First-principles data

At the r²SCAN level, orthorhombic HfGe3O8 (space group Cmmm, no. 65) (ε_biax = -3.6% in the (001) plane, all other strains zero) shows an average nearest-neighbor distance ⟨d_NN⟩ of 1.858 angstrom, a shortest Ge nearest-neighbour distance of 1.816 angstrom and a longest Ge–X distance (X = first-shell neighbor) of 1.905 angstrom.
At the MACE-MPA-0 (machine-learned potential) level, monoclinic NbSbO5 (space group Cc, no. 9) shows a Voigt–Reuss–Hill shear modulus of 68.01 GPa, an aggregate Young's modulus Y (VRH) of 169.9 GPa, a Poisson's ratio (Voigt–Reuss–Hill average) of 0.249, a speed of sound (longitudinal, polycrystalline) of 6.012 km/s, a v_t (polycrystal) of 3.474 km/s and a Θ_D (elastic) of 496.0 K.
At the r²SCAN level, orthorhombic Sn2Cs2Cl3Br3 (space group Pmm2, no. 25) (biaxially strained by +2.4% in the (001) plane) shows a lattice parameter a of 5.840 angstrom, a b-axis lattice constant of 8.338 angstrom, a c of 7.939 angstrom, a ρ_calc of 3.648 g/cc, an average nearest-neighbor distance ⟨d_NN⟩ of 2.951 angstrom and a shortest Br nearest-neighbour distance of 2.765 angstrom.
According to DFT-LDA, TiPt3SSe7 (space group Pm) (+2.4% uniaxial strain along [010]) has a density of states within about 0.4 eV of the Fermi energy of 0.248 states/eV per atom.